Calculated properties

TaCo₆Al (P-6m2, no. 187), neutral V_Co (site 2 of 2), supercell of 24 atoms / HSE / density of states N(E) averaged over approximately E_F ± 0.4 eV: 0.273 states/eV per atom / spin polarisation near the Fermi level: -12.77 % / M_tot per cell: 25.14 μB / maximum local spin moment: 1.881 μB
ordered W₀.₅Mo₀.₅S₀.₅Te₁.₅ (Cm, no. 8), As_Te (site 1 of 3), 1/12 substitution / HSE (remark: doubtful) / M_tot per cell: 0.250 μB / maximum local spin moment: 0.091 μB
Sn4Si4CGe7 (P1), Sb substituting for Si (site 4 of 4), 1 in 8 / HSE / substitutional energy: 0.7 eV
ordered CdS₀.₇₅Te₀.₂₅ (Cm, no. 8) / HISS+SOC / calculated minimum direct energy gap: 1.536 eV
Fe₄Rh₅Zn (101) surface (P4/mmm, no. 123), 11.6 Å thick layer / HISS / total magnetic moment per atom: 1.9 μ_B/atom
LaIr2SnSb (P4/nmm) / GGA-PBEsol / elastic stiffness coefficient c33: 218.1 GPa / elastic stiffness coefficient c44: 46.94 GPa / Poisson's ratio ν_H in the Hill approximation: 0.362 / isotropic aggregate V_P: 4.128 km s⁻¹ / transverse sound velocity v_t of the polycrystalline aggregate: 1.921 km s⁻¹ / Debye characteristic temperature from elastic data: 232.5 K
Ru₃PtGa₄ (R-3m, no. 166) / HSE / density of states N(E) averaged over approximately E_F ± 0.2 eV: 0.193 states/eV per atom
MnFe₂ZnN (P4/mmm, no. 123), neutral V_N, supercell of 30 atoms / r²SCAN / mean outward displacement of first-shell atoms from the defect site: -0.093 Å / largest displacement of a host atom: 0.139 Å
TiP₂O₆F₂ (P-3, no. 147), Sb_P, 1/6 substitution / r2SCAN+rVV10 / substitutional energy: 4.8 eV
Mo₂CoNi₂Si₄ (11-20) surface (P-3m1, no. 164), 5.6 Å thick layer / HSEsol / calculated bandgap energy: 0.0 eV
ordered Sn₀.₂₅Si₀.₇₅ (100) surface (Pmmn, no. 59), 12.1 Å film with H-terminated surfaces / r²SCAN / calculated bandgap energy: 1.3 eV
tricobalt tetraselenide (I4₁/amd, no. 141), P_Se, 1/16 substitution / SCAN+rVV10 (remark: doubtful: it includes the strain energy of another functional's geometry) / substitutional energy: 0.5 eV